Calculated properties

Within HSE06 ΔSCF on r²SCAN geometries, the point defect O_i in indium gallium zinc oxide (InGaZnO4) in P2/m, No. 10 (Ga and Zn ordered in rows, charge 0, on the O site with 1 Ga at 1.94 Å and 3 In at 2.21 to 2.23 Å, atom: O with 2 Ga at 1.87 to 1.90 Å and 1 Zn at 1.97 Å, 4.7 Å from the defect) (remark: such values missed their lab check) is found to have a core-level O 1s binding-energy shift (relative to the same site in the perfect crystal) of -0.22 eV and a core-level O 1s binding-energy shift (relative to the mean over O's sites in the perfect crystal) of 0.06 eV.